DFT results

When Mg4ZnCdO6 (space group Cm) is calculated with LAK (remark: doubtful: it includes the strain energy of another functional's geometry), the ΔE_mix vs. P31m Mg5ZnO6 and P31m ZnCd5O6 is 5.143 meV/atom.